Computed values

We ran PBE+D3(BJ) on the neutral v_Se defect (site 5 of 5) in W₃MoS₃Se₅ in P3m1, No. 156 (36-atom cell) and found that its mean outward NN displacement Δr around the defect is -0.059 Å and its maximum atomic displacement in the host lattice is 0.068 Å.
When the neutral v_O defect (site 1 of 4) in CdInAlO₄ (cadmium indium aluminum oxide) in R3m, No. 160 (28-atom cell) is calculated with GGA-PBE, the mean outward NN displacement Δr around the defect is -0.089 Å and the maximum atomic displacement in the host lattice is 0.371 Å.
We ran GGA-PBEsol on a neutral In-on-Ga antisite in In3GaN4 in P3m1 (32-atom cell) and found that its mean outward NN displacement Δr around the defect is 0.136 Å and its maximum atomic displacement in the host lattice is 0.152 Å.
We ran GGA-PBE on the neutral Ti_Zr defect (site 2 of 2) in Zr₂TiPtSi₄ (zirconium titanium platinum silicide) in Pm, No. 6 (32-atom cell) and found that its mean outward NN displacement Δr around the defect is -0.067 Å and its maximum atomic displacement in the host lattice is 0.093 Å.
We ran GGA-PBE on the neutral v_Ta defect in HfTaC₂ (hafnium tantalum carbide) in R3̄m, No. 166 (28-atom cell) and found that its mean outward NN displacement Δr around the defect is 0.098 Å and its maximum atomic displacement in the host lattice is 0.107 Å.
We ran PBE+D3(BJ) on the neutral v_Ti defect (next to 6 Se) in TiMoSSe₃ in P3m1, No. 156 (36-atom cell) and found that its mean outward NN displacement Δr around the defect is -0.152 Å and its maximum atomic displacement in the host lattice is 0.203 Å.
We ran DFT-LDA on a neutral Sb vacancy in Al3AsSb2 in Imm2 (30-atom cell) and found that its mean outward NN displacement Δr around the defect is -0.328 Å and its maximum atomic displacement in the host lattice is 0.694 Å.
When the neutral v_O defect (next to 2 Hf) in Ba₂ZrHfO₆ (barium zirconium hafnium oxide) in P4/mmm, No. 123 (30-atom cell) is calculated with GGA-PBEsol, the mean outward NN displacement Δr around the defect is 0.019 Å and the maximum atomic displacement in the host lattice is 0.061 Å.
We ran r2SCAN meta-GGA on the neutral v_Ag defect in intermetallic Li₃Ag in Fm3̄m, No. 225 (32-atom cell) and found that its mean outward NN displacement Δr around the defect is -0.040 Å and its maximum atomic displacement in the host lattice is 0.179 Å.
We ran GGA-PBEsol on a neutral Ge vacancy (site 1 of 2) in Ge5SiN8 in I-4 (28-atom cell) and found that its mean outward NN displacement Δr around the defect is 0.032 Å and its maximum atomic displacement in the host lattice is 0.143 Å.
We ran GGA-PBEsol on the neutral Se_Ge defect in rhombohedral germanium selenide in R3m, No. 160 (32-atom cell) and found that its mean outward NN displacement Δr around the defect is 0.093 Å and its maximum atomic displacement in the host lattice is 0.181 Å.
When the neutral v_Te defect (next to 3 Ta) in TaWTe₄ (tantalum tungsten telluride) in P6̄m2, No. 187 (24-atom cell) is calculated with rev-vdW-DF2, the mean outward NN displacement Δr around the defect is -0.221 Å and the maximum atomic displacement in the host lattice is 0.276 Å.
When a neutral W vacancy (site 1 of 2) in WSiC2 in P3m1 (under -0.5% of biaxial strain in the (0001) plane (on the ordered crystal's own axes), 32-atom cell) is calculated with GGA-PBEsol, the mean outward NN displacement Δr around the defect is -0.018 Å and the maximum atomic displacement in the host lattice is 0.099 Å.
We ran GGA-PBEsol on the neutral v_N defect (site 5 of 6) in GaAl₂N₃ (gallium aluminum nitride) in P3m1, No. 156 (48-atom cell) and found that its mean outward NN displacement Δr around the defect is -0.037 Å and its maximum atomic displacement in the host lattice is 0.083 Å.
We ran GGA-PBEsol on the neutral v_La defect in intermetallic LaCu₂ in P6/mmm, No. 191 (36-atom cell) and found that its mean outward NN displacement Δr around the defect is -0.029 Å and its maximum atomic displacement in the host lattice is 0.061 Å.
We ran PBE+D3(BJ) on the neutral Te_Se defect (site 1 of 2) in Ga₄TeSe₂S in P3m1, No. 156 (32-atom cell) and found that its mean outward NN displacement Δr around the defect is 0.054 Å and its maximum atomic displacement in the host lattice is 0.056 Å.